La6GeTe7 (P21), (102) surface / r2SCAN / r²SCAN adsorption energy E<sub>ads</sub> of molecularly adsorbed H<sub>2</sub>: -0.16 eV
MoZn<sub>12</sub>(211) slab (Im-3, no. 204) / r2SCAN / surface formation energy: 0.96 J m⁻²